compound & space group & system & functional & remark & result \\
\hline
MoCrCN (11-20) & P3m1 & 7.0 Å thick film & DFT-PBEsol & - & surface energy 2.8 J/m2 \\
In2Se & P63/mmc & Cd substituting for In, 1 in 16 & TM & doubtful: it includes the strain energy of another functional's geometry & substitution energy 0.0 eV \\
Zr3S2Se4 & - & sheet & HISS & - & ionization potential 6.7 eV \\
CuScSSe (100) & C2/m & 6.2 Å thick film & DFT-PBEsol & - & surface energy 0.4 J/m2 \\
cesium lead bromide (CsPbBr3) & Cmcm & (100)-oriented surface, 8.9 Å thick film & DFT (LDA) & - & computed smallest direct gap 2.685 eV \\
yttrium platinum aluminum silicide (Y2Pt3AlSi4) & P-4m2 & neutral N interstitial, 30-atom supercell, referenced to the pure elements & r2SCAN+SOC & doubtful: it includes the strain energy of another functional's geometry & formation energy 0.3 eV \\
IrCoNiAl3 intermetallic & Amm2 & (010)-oriented surface, 4.1 Å thick film & DFT-r2SCAN & - & work function 4.9 eV \\
Ba2HFBr2 & P-4m2 & I substitutional on Br, sublattice concentration 1/8 & DFT-r2SCAN & - & lattice constant a 4.561 Å; lattice constant c 7.459 Å; mean distance from the doped site to its 9 nearest neighbours 3.488 Å; change in volume per atom 1.936 % \\
SrCuP & P-6m2 & La substituting for Sr, 1 in 8 & vdW-DF2 & - & density of states within about 0.4 eV of the Fermi level 0.281 states/eV per atom \\
In5As2Sb3 & Cm & neutral H interstitial, 30-atom cell, from the pure elements & DFT-HSE06 & doubtful: it includes the strain energy of another functional's geometry & formation energy 1.4 eV \\
MgHgSi2As4 & I-4 & - & DFT-HSE06 & - & computed widest gap near the Fermi level 1.583 eV; computed gap between filled and empty levels 1.583 eV \\
Ba2Zn3GaSn4 & P-4m2 & - & DFT-r2SCAN & - & lattice constant a 4.836 Å; lattice constant c 11.10 Å; density 6.496 g/cm³; mean distance to the nearest neighbour 2.927 Å; mean distance from Ga to its 4 nearest neighbours 2.807 Å \\
Tl2PdClBr3 & Amm2 & (010) surface, 15.2 Å film & mBEEF & doubtful: it includes the strain energy of another functional's geometry & surface energy 0.2 J/m2 \\
FePt3 intermetallic & P4/mmm & Ga substitutional on Pt (site 2 of 2), sublattice concentration 1/24 & DFT-r2SCAN & - & density of states within about 0.4 eV of the Fermi level 0.656 states/eV per atom; net spin moment of the cell 0.090 μB; largest spin moment on one atom 3.631 μB \\
Y4SeS2 & R-3m & (11-20) surface, 7.7 Å film & DFT-HSE06 & - & density of states within about 0.2 eV of the Fermi level 0.567 states/eV per atom \\
Na2NiFeF7 & Imma & Ga substituting for Ni, 1 in 4 & r2SCAN+rVV10 & not the ground state & net spin moment of the cell 25 μB; largest spin moment on one atom 4.047 μB \\
BaSrPt intermetallic & P3m1 & (11-20)-oriented surface, 8.8 Å thick film & HSE03 & - & work function 2.6 eV \\
Mo4SSeTe6 & Cm & - & r2SCAN+SOC & - & computed widest gap near the Fermi level 0.443 eV; computed gap between filled and empty levels 0.443 eV \\
lutetium ruthenium germanide (Lu4Ru7Ge6) & Im-3m & neutral missing Ru atom (4-fold site), 34-atom supercell, referenced to the pure elements & DFT-HSE06 & doubtful: it includes the strain energy of another functional's geometry & formation energy 1.9 eV \\
hafnium niobium nickel silicide (HfNbNiSi2) & C2/m & - & DFT-r2SCAN & - & density of states within about 0.2 eV of the Fermi level 0.477 states/eV per atom \\
CaMg2Cu2 intermetallic & C2/m & - & DFT-r2SCAN & - & shortest distance between two atoms 2.429 Å \\
CaMgLaAg intermetallic & P4mm & (110)-oriented surface, 8.0 Å thick film & HISS+SOC & doubtful: it includes the strain energy of another functional's geometry & surface energy 0.7 J/m2 \\
GaIn4As2Sb3 (100) & Imm2 & 8.9 Å thick film & DFT-r2SCAN & - & electron affinity 3.9 eV \\
Ca2GaAl2 intermetallic & C2/m & (010)-oriented surface, 4.5 Å thick film & DFT-r2SCAN & - & density of states within about 0.2 eV of the Fermi level 0.514 states/eV per atom \\
TiVAl2 intermetallic & P4/mmm & neutral missing Al atom, 36-atom supercell, referenced to the pure elements & DFT-PBEsol & - & formation energy 2.9 eV \\
orthorhombic AlPdY (001) & - & 3.8 Å thick film & MS1 & doubtful: it includes the strain energy of another functional's geometry & surface energy 1.3 J/m2 \\
zirconium titanium nitride (ZrTi2N4) & Cmcm & - & DFT-r2SCAN & - & lattice constant a 2.980 Å; lattice constant b 9.778 Å; lattice constant c 9.972 Å; density 5.556 g/cm³; mean distance to the nearest neighbour 2.048 Å; mean distance from Ti to its 6 nearest neighbours 2.066 Å \\
Co2Ga3Sn & Fmm2 & - & DFT-PBEsol & - & volume 15 Å³/atom \\
VMnMgP2O8F2 & P-1 & neutral vanadium self-interstitial, calculated in a cell of 30 atoms & DFT-r2SCAN & - & net spin moment of the cell 17 μB; largest spin moment on one atom 4.344 μB \\
hafnium titanium oxide (Hf3TiO8) & Pm & Nb substitutional on Hf (site 3 of 3), sublattice concentration 1/12 & DFT-PBEsol & - & computed widest gap near the Fermi level 2.233 eV; computed gap between filled and empty levels 0.000 eV \\
Al2In2N3P & Pm & neutral missing Al atom (next to 3 N and 1 P), 32-atom supercell, referenced to the pure elements & DFT-PBEsol & - & formation energy 3.0 eV \\
indium gallium antimonide (In3Ga5Sb8) & P-4m2 & - & DFT-r2SCAN & - & lattice constant a 8.884 Å; lattice constant c 6.303 Å \\